Simulation summary

| formula | system | theory | remark | result |
|---|---|---|---|---|
| S at the Σ17 (410)[001] symmetric tilt grain boundary in fcc Cu | one solute atom per 0.79 nm² | r2SCAN meta-GGA | not checked against measurements | free surface segregation energy E_seg (bulk Cu substitutional reference, most stable site on either fracture surface, exothermic negative) -2.81 eV |
| In at the coincidence interface of Cu(111) with bcc Ta(110) | one solute atom per 0.78 nm², matched at 14:10 surface cells, rotated by 10.2°, Ta strained by 3.1% and -2.7% | r2SCAN meta-GGA | not checked against measurements; an idealized interface, with no sites tried inside the Ta; the conductor would break within itself first | surface segregation energy of the solute at the Ta fracture surface relative to a substitutional site in bulk Cu (negative = favorable) -0.80 eV |
| Al at the coincidence interface of Cu(001) with TiN(001) | one solute atom per 0.83 nm², matched at 13:9 surface cells, rotated by 33.7°, TiN strained by 1.5% and 1.5% | r2SCAN meta-GGA | not checked against measurements; an idealized interface, with no sites tried inside the TiN | free-surface segregation energy of a solute from a substitutional site in bulk Cu to the Cu fracture surface (negative if bound) -0.09 eV |
| Pt at the coincidence-site interface formed by joining Cu(111) to Ru(0001) | one solute atom per 0.72 nm², matched at 13:12 surface cells, rotated by 16.1°, Ru strained by -2.7% and -2.7% | r2SCAN meta-GGA | not checked against measurements; an idealized interface, with no sites tried inside the Ru; the conductor would break within itself first | free-surface segregation energy of a solute from a substitutional site in bulk Cu to the Cu fracture surface (negative if bound) -0.17 eV |
| interfacial Si at coincident Cu(111)/3C-SiC(-1-1-1) (C-terminated) | one solute atom per 0.72 nm², matched at 13:9 surface cells, rotated by 13.9°, SiC strained by -1.4% and -1.4% | r2SCAN meta-GGA | not checked against measurements; an idealized interface, with no sites tried inside the SiC; includes a transfer of charge that parted faces wouldn't have | ΔE_seg (free surface) for a solute moving from a bulk Cu substitutional site onto the SiC fracture surface, negative if bound -1.33 eV |
| Sn at the coincidence interface of Cu(111) with Ta-terminated WC-type TaN(0001) | one solute atom per 0.66 nm², matched at 4:3 surface cells, rotated by 30°, TaN strained by -0.6% and -0.6% | r2SCAN meta-GGA | not checked against measurements; an idealized interface, with no sites tried inside the TaN; the host has moments that may be an artifact; the conductor would break within itself first | free-surface segregation energy of a solute from a substitutional site in bulk Cu to the Cu fracture surface (negative if bound) -1.51 eV |